First-principles data

Task: estimate the HSE result for a Ga-on-Si substitution (GaSi) in 4H-SiC (#186) (at the 2b Wyckoff position with 4 C nearest neighbours, average distance 1.89 Å).
Answer: nearest-neighbour Ga–C distance, charge state 0 1.98 angstrom, displacement of Ga from the lattice site in charge state 0 0.02 angstrom, nearest-neighbour Ga–C distance, charge state -1 2.00 angstrom and displacement of Ga from the lattice site in charge state -1 0.01 angstrom